Computed values

The reaction SiH4(g) → SiH3* + H* (dissociative adsorption) at neighbouring atoms of two dimers in one row (bare Si and bare Si) on otherwise H-covered Si(001)-2×1 (2.36 nm² cell) was studied in transition-state theory on RPBE//r2SCAN+rVV10 (remark: r2SCAN+rVV10 missed its lab check on barriers; the saddle may be that of another motion), where its decadic logarithm of the rate per available site in 1/s, from the gas phase over the barrier, at 1 Torr and 400 °C equals 1.9, its decadic logarithm of the rate per available site in 1/s, from the gas phase over the barrier, at 1 Torr and 600 °C equals 2.3, its decadic logarithm of the rate per available site in 1/s, from the gas phase over the barrier, at 1 Torr and 800 °C equals 2.6 and its decadic logarithm of the rate per available site in 1/s, from the gas phase over the barrier, at 1 Torr and 1000 °C equals 2.8.